Computed values

a-Al2O3 slab with 7.2 surface OH per nm², reaction AlMe3 → AlMe2* + Me* (AlMe3 = trimethylaluminium) at a full inhibitor layer of acetic acid (bound by AcOH + OH* → C2H3O2* + H2O; 5.4 per nm²), less one molecule per cell,, surface cell area 1.11 nm², p = 10 Pa by transition-state theory on ωB97M-V//r²SCAN+rVV10 (remark: not checked against measurements; from a constrained structure, not a true saddle; one patch of a glass that a learned potential made; the reference layer relaxed to a lower form; the slab has a lower form; with estimated vibrations) → log10 of the rate constant from the adsorbed state in s⁻¹ at 250 °C -11.7
bare W(110), reaction Ru(EtCp)2 → Ru(EtCp)* + EtCp* (Ru(EtCp)2 = bis(ethylcyclopentadienyl)ruthenium) at a full inhibitor layer of butylphosphonic acid (bound by BuPO3H2 → PC4H10O3* + ½ H2; 5.4 per nm²), less one molecule per cell,, 1.48 nm² cell, gas at 10 Pa by transition-state theory on optB88-vdW//r²SCAN+rVV10 (remark: not checked against measurements; from a constrained structure, not a true saddle; the inhibitors move aside, over an unknown barrier; the reference layer relaxed to a lower form; with estimated vibrations) → log10 of the rate constant from the adsorbed state in s⁻¹ at 250 °C -79.2
a-Ta2O5 slab with 4.7 surface OH per nm², reaction [C6H5N]H* + Hf(NMe2)4 → [C6H5N]Hf(NMe2)3* + HNMe2 (Hf(NMe2)4 = tetrakis(dimethylamido)hafnium) at a full inhibitor layer of aniline (bound by aniline + OH* → C6H6N* + H2O; 3.9 per nm²), less one molecule per cell,, surface cell area 1.27 nm², p = 10 Pa by transition-state theory on rev-vdW-DF2//r²SCAN+rVV10 (remark: not checked against measurements; from a constrained structure, not a true saddle; one patch of a glass that a learned potential made; the slab has a lower form; the true top may be higher; with estimated vibrations) → log10 of the rate constant from the adsorbed state in s⁻¹ at 250 °C 0.1
amorphous HfO2 with 6.7 OH per nm², reaction Hf(NMe2)4 → HfC8H24N4(H)* (in which the surface's O-H bond parts, with what it took from the surface in brackets; Hf(NMe2)4 = tetrakis(dimethylamido)hafnium) at a full inhibitor layer of trimethoxy(propyl)silane (bound by Si(nPr)(OMe)3 + H* → SiC5H13O2* + CH4O; 2.5 per nm²), less one molecule per cell,, 1.19 nm² cell, gas at 10 Pa by transition-state theory on rev-vdW-DF2//r²SCAN+rVV10 (remark: not checked against measurements; one patch of a glass that a learned potential made; with estimated vibrations) → log10 of the rate constant from the adsorbed state in s⁻¹ at 250 °C 4.3
clean Cu(111), reaction HfCp(NMe2)3 → Hf(C5H5)(NMe2)2* + NMe2* (HfCp(NMe2)3 = (cyclopentadienyl)tris(dimethylamido)hafnium) at a full inhibitor layer of pyridine (bound by pyridine → C5H4N* + ½ H2; 4.7 per nm²), less one molecule per cell,, surface cell area 1.48 nm², p = 10 Pa by transition-state theory on optB88-vdW//r²SCAN+rVV10 (remark: not checked against measurements; from a constrained structure, not a true saddle; with estimated vibrations) → log10 of the rate constant from the adsorbed state in s⁻¹ at 250 °C -19.3
methyl-terminated amorphous SiO2 with residual OH (2.8 Si-CH3 and 1.4 OH per nm²), a model of SiOCH, reaction [C2H3O2]* + Ru(cymene)(chd) → [C2H3O2]Ru(cymene)* + chd (Ru(cymene)(chd) = (1,3-cyclohexadiene)(p-cymene)ruthenium) at a full inhibitor layer of acetic acid (bound by AcOH + OH* → C2H3O2* + H2O; 0.7 per nm²), surface cell area 1.45 nm², p = 10 Pa by transition-state theory on rev-vdW-DF2//r²SCAN+rVV10 (remark: not checked against measurements; from a constrained structure, not a true saddle; one patch of a glass that a learned potential made; the constraint may raise the top; the slab may have a lower form; the true top may be higher; with estimated vibrations) → log10 of the rate constant from the adsorbed state in s⁻¹ at 250 °C -18.4
clean (100) surface of TiN, reaction [C4H9S]* + MoOF4 → F* + [C4H9S]MoOF3* at a full inhibitor layer of butanethiol (bound by BuSH → C4H9S* + ½ H2; 5.6 per nm²), less one molecule per cell,, surface cell area 1.78 nm², p = 10 Pa by transition-state theory on rev-vdW-DF2//r²SCAN+rVV10 (remark: not checked against measurements; from a constrained structure, not a true saddle; the adsorbed precursor is ionized, so this holds only at about one per cell; the rate leaves out the wait in a deeper state, so may be far too fast; the reference layer relaxed to a lower form; the top may be a constrained point on the way into the layer; with estimated vibrations) → log10 of the rate constant from the adsorbed state in s⁻¹ at 400 °C 7.6
amorphous TiO2 with 4.1 OH per nm², reaction O-[C4H12NSi]* + Hf(NMe2)4 → O-Hf(NMe2)3* + [C4H12NSi]NMe2* (Hf(NMe2)4 = tetrakis(dimethylamido)hafnium) at a full inhibitor layer of bis(dimethylamino)dimethylsilane (bound by SiMe2(NMe2)2 + H* → SiC4H12N* + C2H7N; 2.0 per nm²), less one molecule per cell,, 1.46 nm² cell, gas at 10 Pa by transition-state theory on rev-vdW-DF2//r²SCAN+rVV10 (remark: not checked against measurements; from a constrained structure, not a true saddle; one patch of a glass that a learned potential made; the true top may be higher; with estimated vibrations) → log10 of the rate constant from the adsorbed state in s⁻¹ at 250 °C -3.7
amorphous Si3N4 with 4.3 NH2 and 4.3 NH per nm², reaction [C2H3O2]* + HfCl4 → Cl* + [C2H3O2]HfCl3 at a full inhibitor layer of acetic acid (bound by AcOH + NH2* → C2H3O2* + NH3; 4.3 per nm²), 1.16 nm² cell, gas at 10 Pa by transition-state theory on optB88-vdW//r²SCAN+rVV10 (remark: not checked against measurements; its edge-sharing tetrahedra may be unusually reactive; one patch of a glass that a learned potential made; the slab has a lower form; with estimated vibrations) → log10 of the rate constant from the adsorbed state in s⁻¹ at 250 °C -13.7
AlN(0001) with θ(NH2) = 0.75 and θ(NH3) = 0.25 on top-layer Al, holding the chemisorbed fragment from N-H* + MoO2Cl2 → N-MoO2Cl* + HCl, reaction MoO2Cl* + H2 → MoHOCl(OH)*, surface cell area 1.00 nm², p = 10 Pa by transition-state theory on ωB97M-V//r²SCAN+rVV10 (remark: not checked against measurements; the polar slab has an unscreened field; the precursor's own reaction is doubtful; the reference surface relaxed to a lower form; with estimated vibrations) → log10 of the rate constant from the adsorbed state in s⁻¹ at 250 °C -7.2
amorphous InGaZnO4 with 6.9 OH per nm², reaction [C4H9S]* + HfCl4 → Cl* + [C4H9S]HfCl3 at a full inhibitor layer of butanethiol (bound by BuSH + OH* → C4H9S* + H2O; 5.2 per nm²), less one molecule per cell,, 1.16 nm² cell, gas at 10 Pa by transition-state theory on HSE06-D3(BJ)//r²SCAN+rVV10 (remark: not checked against measurements; from a constrained structure, not a true saddle; one patch of a glass that a learned potential made; the products lie above the transition state; the slab has a lower form; the top may be a constrained point on the way into the layer; with estimated vibrations) → log10 of the rate constant from the adsorbed state in s⁻¹ at 250 °C 5.8
Cu2O(100) with a bridging OH density of 5.6 nm⁻², as a model of the native oxide on Cu, reaction O-[C4H12NSi]* + MoCl5 → O-MoCl4* + [C4H12NSi]Cl at a full inhibitor layer of bis(dimethylamino)dimethylsilane (bound by SiMe2(NMe2)2 + H* → SiC4H12N* + C2H7N; 1.4 per nm²), less one molecule per cell,, surface cell area 1.43 nm², p = 10 Pa by transition-state theory on rev-vdW-DF2//r²SCAN+rVV10 (remark: not checked against measurements; with estimated vibrations) → log10 of the rate constant from the adsorbed state in s⁻¹ at 400 °C -7.1